Calculated properties

| Formula | Symmetry | Case | Method | Remark | Result |
|---|---|---|---|---|---|
| RhCl(CO)2 on the (111) surface of rhodium precovered with 9.9 silicon atoms per nm² | - | in-plane cell area 1.01 nm² | rev-vdW-DF2 | this method missed its lab check on clean surfaces; a pose with a barely broken bond is lower; an adsorbed state may be short-lived; it may split as it lands | binding energy to the surface (negative if bound) -3.01 eV; ΔΔE_ads vs. clean surface (positive = weaker binding) 0.56 eV |
| aqueous cleavage of the Si-O bond of SiH(OSiH3)2-OSiH3 (a cluster model of hydrogen silsesquioxane) by acid hydrolysis with H3O⁺ | - | plus 3 explicit H2O, etchant conc. 1 M, proceeding associatively | ωB97M-V/SMD//B3LYP-D4 | this method missed its lab check; probably too high, as the hydronium must stay beside the bond | overall free-energy barrier ΔG‡ (25 °C, largest climb from the reactants or any earlier minimum) 89.9 kJ/mol; per-bond log10 TST rate (rate in s⁻¹) for 1 M etchant at T = 25 °C -3.0; decimal logarithm of the second-order Eyring rate coefficient per bond in dm³ mol⁻¹ s⁻¹ at 25 °C and infinite dilution -3.0 |
| gaseous Sn(NH2)3 | - | name: triamidotin | binary-encounter-Bethe (BEB) theory on Hartree-Fock orbitals with an ωB97M-V threshold | not checked against measurements | Maxwell-averaged electron ionisation rate coefficient ⟨σv⟩ at Te = 2 eV 5.4e-16 m³/s; Maxwell-averaged electron ionisation rate coefficient ⟨σv⟩ at Te = 3 eV 3.4e-15 m³/s; Maxwell-averaged electron ionisation rate coefficient ⟨σv⟩ at Te = 5 eV 1.8e-14 m³/s; Maxwell-averaged electron ionisation rate coefficient ⟨σv⟩ at Te = 10 eV 8.6e-14 m³/s |
| InGaZnO4 (amorphous) | - | In atom (bonded to 4 O and 1 H; to 5 O without the defect; 2.26 Å from the defect) at an O vacancy holding one H (charge -1; as H on metal; the missing O was bonded to 2 In, 1 Ga and 1 Zn; nearest metals Zn at 1.6 Å, Ga at 2.2 Å, In at 2.4 Å, Ga at 3.1 Å and In at 3.3 Å) | HSE06 on r2SCAN geometries | such values missed their lab check, which had only other elements; a learned potential made the glass; metals trap two of the electrons, and in HSE06 such forms are almost never as stable as charge +1 | C_Q(¹¹⁵In) 218 MHz |
| Y-doped wurtzite Al0.75Sc0.25N with Y on 8.33% of cation sites | - | ε = -2% (biaxial), (0001) film, Al32Sc12Y4N48 SQS supercell, collective wurtzite-to-wurtzite inversion via the layered-hexagonal geometry | r²SCAN | the same calculation in r2SCAN+rVV10 missed its lab check; real films switch at far lower fields | intrinsic switching field from the maximum slope of the energy path, forward 34.4 MV/cm; backward-switching intrinsic Ec, from the steepest gradient of the energy–polarization path 33.0 MV/cm |
| clean Pt(111) | - | tricarbonyl(trimethylenemethane)ruthenium adsorbed on a full inhibitor layer of acetylacetone (enol) (bound by Hacac → C5H7O2* + ½ H2; 2.4 per nm²), less one molecule per cell,, 10 Pa gas pressure, 1.67 nm² cell | transition-state theory on r2SCAN+rVV10 | not checked against measurements; with estimated vibrations | log10(equilibrium coverage) of the molecularly adsorbed species at 250 °C, as a fraction of sites and with reactions neglected 0.0 |
| amorphous In-Ga-Zn oxide (In:Ga:Zn = 5:1:6) | - | Zn atom (bonded to 5 O at 1.95 to 2.30 Å), defect-free, quenched sample 2 | HSE06 on r2SCAN geometries | such values missed their lab check; a learned potential made the glass | ⁶⁷Zn C_Q -15.1 MHz |
| substitutional strontium at the Hf site in the 180° polarization domain wall lying on (010) in Pca2_1 HfO2 | - | defect of charge -2 at (0, 0, 0) in paraelectric parent coordinates, one per 53 Å² of Pbca-like wall, tetragonal pattern inverted, polar layers unshifted, oxygen traversing the cation plane as the wall advances | HSE06 on r2SCAN+rVV10 geometries | not checked against measurements; uncorrected for its images' field, which can attract the wall | Ea for the wall step through the defect, easier direction 0.968 eV; barrier to the wall stepping through the defect in the less favourable direction 1.036 eV; overall barrier to wall passage through the defect, lower-barrier direction 1.074 eV; overall energy barrier for the domain wall to pass the defect, harder direction 1.184 eV |
| surface-fluorinated bixbyite In2O3(111) (3.4 × 10¹⁴ bridging F/cm²) after HF uptake of 2.3 × 10¹⁴ cm⁻² | - | reaction HF(g) → HF(surface, split or whole), surface area of 1.78 nm² per cell | RPBE//r2SCAN+rVV10 | not checked against measurements; a rebuilt layer, which a real surface needn't reach | avg. reaction energy, zero to current coverage -0.59 eV; incremental reaction energy, averaged from 1.1 per nm² up to this coverage -0.63 eV |
| gaseous WI2⁻ | - | sextet, anion of: tungsten diiodide | ωB97M-V//ωB97X-D3(BJ) | - | electronic energy of the S = 3/2 state relative to the S = 5/2 state 0.41 eV |
| Si-Si bond cleavage in SiH2(OH)-SiF3 (a cluster model of silicon) by OH⁻ in aqueous solution | - | plus 3 explicit H2O, etchant conc. 1 M, proceeding associatively | DLPNO-CCSD(T)/CBS//B3LYP-D4 plus ωB97M-V/SMD solvation | this method missed its lab check | overall free-energy barrier ΔG‡ (25 °C, largest climb from the reactants or any earlier minimum) 55.3 kJ/mol; per-bond log10 TST rate (rate in s⁻¹) for 1 M etchant at T = 25 °C 3.1 |
| silicon nitride wet-etch step in which aqueous HF with H3PO4 breaks the Si-N bond of the model cluster Si(NH2)3-N(SiH3)2 | - | reactants plus 3 explicit H2O, preformed etchant complex conc. 1 M, associative mechanism | LC-ωPBE-D3(BJ)/SMD//B3LYP-D4 | this method missed its lab check; the change with temperature is unreliable; probably overstates the barrier, as another protonated group would leave first; ωB97M-V's Si-N barriers are far below those from measured etch rates | per-bond log10 TST rate (rate in s⁻¹) for 1 M preassociated etchant at T = 80 °C -6.6; per-bond log10 TST rate (rate in s⁻¹) for 1 M preassociated etchant at T = 160 °C -2.9 |
| monoclinic HfO2 | - | Mo_Hf defect, charge -2, spin 1, about C1 symmetry, nucleus: Hf with 7 O at 1.99 to 2.28 Å, 3.93 Å from the atom with the most spin | PBEsol on HSE06 geometries | this charge is never the stable one | Voronoi spin population of the atom 0.013 electrons |
| CHCHCHCHCH* → CHCHCCHCH* + H* on Mo(110) | - | - | optB88-vdW//rev-vdW-DF2 | not checked against measurements | reaction energy at infinite separation of the adsorbed species -0.42 eV |
| aqueous ligand exchange reaction [TiO(OH)4]²⁻ + H3PO4 → [Ti(PO4)(OH)3(H2O)]²⁻ + H2O | - | ligand, in any protonation state: phosphate | ωB97M-V/C-PCM//B3LYP-D4 with no outer waters | not checked against measurements, and ωB97M-V/SMD's mean absolute error on binding constants is 8.1 log units | log Keq at 25 °C 24.7 |
| clean Co(0001) | - | Si atom (in ClSi; bonded to Cl, and to 3 Co of the surface) of reacted Si2Cl6 (split into Cl3Si2 (on Co) and 3 × Cl (on Co)), adsorption density 1.19 nm⁻² | PBEsol ΔSCF on r2SCAN+rVV10 geometries | not checked against measurements; other products may be lower | chemical shift of the silicon 2p3/2 binding energy relative to Si with 3 Cl and one Si as neighbours in Si2Cl6 vapour after adding the work function of the surface without adsorbate -3.87 eV |
| α-cristobalite SiO2(101) with 4.9 single silanols per nm² | - | surface O atom (bonded to Si, and to Si of the adsorbate; level with the adsorbate-free surface's top heavy atom) beside the adsorbed product of the step O-SiMe2(NMe2)* + O3 → O-SiMe2(NMeCH2-OOOH)* (earlier: SiMe2(NMe2)2 binds at O-H and loses NMe2 as HNMe2), coverage 0.61 per nm² | r2SCAN+rVV10 | the product may have lower forms | interatomic distance between bonded O and Si atoms 1.61 Å; interatomic distance of the O-Si bond (substrate to adsorbate) 1.64 Å |
| wurtzite AlN with 25% B on the cation sublattice, the B atoms filling neighboring basal planes in turn | - | Al36B12N48 supercell, cell shape and volume relaxed to zero stress | DFT-LDA | the same calculation in r2SCAN+rVV10 missed its lab check | piezoelectric coupling coefficient kt^2 6.2 % |
| OsGe2 | C2/m | r2SCAN structure, axes b < c < a | PBEsol + Boltzmann transport with a constant relaxation time | the same calculation in r2SCAN missed its lab check on Hall coefficients for a constant mean free path; it has a gap, or nearly one, in some functional, so may be no metal; a component's sign depends on the scattering that is assumed; so anisotropic that a polycrystal's value can lie far from the mean | low-field ordinary Hall constant at 295 K, averaged over field directions (positive if hole-like) -2.41 ×10⁻¹⁰ m³/C |
| gas-phase dissociative ionization e⁻ + ZnEt(OMe) → ZnEt + OCH3⁺ (rearranged) + 2 e⁻ | - | - | CCSD(T)//ωB97X-D3(BJ) | not checked against measurements | minimum energy thermochemically required for the reaction at 0 K 10.97 eV |
| N on O's site in amorphous In-Zn oxide (In:Zn = 5:1) | - | at an O site originally bonded to Zn at 1.97 Å, Zn at 2.01 Å, In at 2.16 Å, In at 2.18 Å | r²SCAN | a learned potential made the glass; not checked against measurements, and a related check on crystals missed; a single hole may be bound too weakly; one site in one model | acceptor level (1−/0) below Ec 0.14 eV; acceptor level (1−/0) above Ev 0.60 eV |
| amorphous mixed oxide of indium, gallium and zinc in the atomic proportions 2:1:1 | - | O atom (bonded to 2 In and 1 Ga; 3.93 Å from the defect) at interstitial H (charge -1; as a hydroxyl; nearest metals In at 2.7 Å, In at 2.8 Å, In at 2.9 Å, Ga at 2.9 Å and Ga at 2.9 Å) | LAK on r2SCAN geometries | such values missed their lab check; a learned potential made the glass; metals trap two of the electrons, and in HSE06 such forms are almost never as stable as charge +1; includes a lasting rearrangement of the glass | ¹⁷O QCC (C_Q) 3.31 MHz |
| one H2O molecule on free-standing monolayer h-BN with a ten-atom hole (two fused rings) whose 8 rim atoms each carry one H | - | the relaxed defect's two sides differ, and one is called the upper, dissociated | r2SCAN+rVV10 | bonds of the sheet break open; the molecule pulls one of the sheet's atoms from its place; H2 comes free of the sheet; one such state, which may not be the lowest | Bader charge of the molecule's atoms together -2.05 e; nearest O–B distance (O in the molecule, B in the sheet) 1.38 Å; nearest O–H distance (O in the molecule, H in the sheet) 0.97 Å; nearest H–B distance (H in the molecule, B in the sheet) 1.19 Å; shortest distance from the molecule's H to the sheet's H 0.74 Å; net magnetic moment 0.00 μ_B |
| Bi at the Σ7 (321)[-111] symmetric tilt grain boundary in fcc Al | - | most stable site, one solute atom per 1.19 nm² | r²SCAN | - | smallest Bi-Al spacing around the Bi solute 2.97 Å; Bader charge of the bismuth solute -0.55 e; Voronoi volume of the Bi solute 21.5 Å3 |
| cubic Y2O3 | - | Ru_i defect | DD-RSH-CAM | - | minimum Ru–O interatomic distance in charge state +6 1.91 Å; minimum Ru–O interatomic distance in charge state +5 1.93 Å; minimum Ru–O interatomic distance in charge state +4 1.94 Å; minimum Ru–O interatomic distance in charge state +3 2.08 Å; minimum Ru–O interatomic distance in charge state +2 2.16 Å; minimum Ru–O interatomic distance in charge state +1 2.20 Å |
| P adatom on Si-terminated tetragonal MoSi2(112) | - | - | rev-vdW-DF2 | the surface itself rearranges | minimum adsorbate–surface P–Si distance 2.20 Å; minimum adsorbate–surface P–Mo distance 2.62 Å |
| wurtzite GaN | - | Pt_i defect, charge 0, atom: Ga with 2 N at 1.84 to 1.86 Å and 1 Pt at 2.20 Å, 2.2 Å from the defect | PBEsol ΔSCF on r2SCAN geometries | such values missed their lab check, which had only other elements; less sure, as charge may have moved towards the hole | binding-energy shift of the Ga 2p photoemission peak from its position in the defect-free material 0.50 eV |
| wurtzite Al0.75Sc0.25N with Gd on 2.08% of the cation sites | - | stress-free, one quasi-random Al35Sc12GdN48 cell, single domain | r2SCAN+rVV10 | not checked against measurements | piezoelectric stress coefficient e33 2.21 C/m²; piezoelectric stress coefficient e31 -0.70 C/m²; piezoelectric stress coefficient e15 -0.30 C/m²; e31,f -1.85 C/m² |
| gaseous Mo(CO)2(CNMe)⁺ | - | cation of: dicarbonyl(methyl isocyanide)molybdenum | ωB97M-V//ωB97X-D3(BJ) | a ground state's spin is unsure | spin multiplicity of the lowest electronic state 2 |
| Mn_Sc at the Σ5 (310)[001] STGB in L1₂ Al3Sc | - | area per solute atom of 1.06 nm² | GGA-PBEsol | not checked against measurements | Rice-Wang ΔW_sep per solute, most favorable free-surface site on either side of the fracture (< 0 embrittling) -0.10 eV |
| SiCO glass without hydrogen (carbon content 9 at.%, represented by Si42C10O64) | - | reaction Si-O + HCl → Si-Cl + H-O of one molecule with one Si-O bond, scission of one 1.7 Å bond chosen for its low-lying transition state, with 3 O and 1 C around the attacked silicon and 2 Si subtending 125° at the leaving oxygen | PBE0-D3(BJ) on r2SCAN+rVV10 geometries | the same calculation in r2SCAN+rVV10 missed its lab check on reaction energies; the glass is a bond-switching model | E(product) − E(empty glass) − E(free molecule) -1.14 eV |
| hydroxylated α-Al2O3(0001) with a bridging OH density of 15.3 nm⁻² | - | band of the rock of CH3 bonded to Si (mixed with the antisymmetric Si-C stretch of CH3 bonded to Si; the 3rd highest in wavenumber of 3 such; 2 modes per cell) at the reacting site after the step O-H* + SiMe3(NMe2) → O-SiMe3* + HNMe2, in-plane cell area of 1.4 nm² | rev-vdW-DF2 | such values missed their lab check in r2SCAN+rVV10; the product may have lower forms | intensity-weighted mean harmonic frequency 648 cm⁻¹ |